## YInI6, V(I)[0] in a sheet, relative to the pure elements, supercell of 32 atoms
PBEsol results
E_form: 1.93 eV